Simulation summary

monoclinic BaLaH₅ (C2/c) was studied in hybrid DFT (HSE06), where its ρ equals 4.120 g cm⁻³, its avg. NN distance rNN equals 2.429 angstrom, its a equals 4.407 angstrom, its unit-cell edge length b equals 16.72 angstrom, its c-axis length equals 6.156 angstrom and its cell angle beta (conventional cell) equals 91.91 degrees.
Within AM05, tetragonal MgYZn₂Pb (I4̄m2) is found to have a lowest zone-center optical phonon frequency (negative if imaginary) of 73.58 cm^-1.
Within DFT-PBEsol, cubic MgYPdCu (F4̄3m) is found to have a stiffness matrix element C44 of 22.06 GPa, a polycrystalline Poisson's ratio ν (Hill average) of 0.379, a longitudinal sound velocity vl (polycrystalline) of 4.263 km/s, an isotropic aggregate VS of 1.883 km/s and a θD from the mean sound velocity of 240.7 K.
Within PET-OMat-S (machine-learned potential), cubic Fe₂NiGa (F4̄3m) (remark: without LO-TO splitting) is found to have a highest-frequency Γ mode without LO–TO splitting of 260 cm^-1.
monoclinic MoAlOCl₄ (C2) (on the lattice of MoTlOCl4) was studied in DFT (r2SCAN), where its magnetic moment per atom equals 0.43 μ_B/atom.
Within hybrid DFT (HSE06), rhombohedral Hg₃ZnS₃Te (R3m) (remark: without LO-TO splitting) is found to have a highest-frequency Γ mode without LO–TO splitting of 274 cm^-1.
tetragonal SrIrNiB₂ (I4̄m2) was studied in hybrid DFT (HSE06), where its volume per atom equals 14.8 Å³ per atom.
Within hybrid DFT (HSE06), cubic NbPdCu₄ (F4̄3m) (remark: without LO-TO splitting) is found to have a highest-frequency Γ mode without LO–TO splitting of 365 cm^-1.
triclinic AsTeS₂ (P1) was studied in DFT (LDA) (remark: doubtful), where its electron effective mass m* equals 0.24 mₑ.
Within hybrid DFT (HSE06), tetragonal HfZrPdZn (P4mm) is found to have an electronic density of states near the Fermi level (within about 0.2 eV) of 0.676 states/eV per atom and a mean carrier speed at the Fermi energy of 3.643 10⁵ m/s.
Within DFT-PBEsol, hexagonal Sc₃IrGa₅ (P6̄2m) is found to have a volume per atom of 17.0 Å³ per atom.
Within CHGNet 0.3.0+D3(BJ) (machine-learned potential), Sn4TiS4Se6 (P3m1) (at 4 GPa) is found to have a volume per atom of 21.1 Å³ per atom.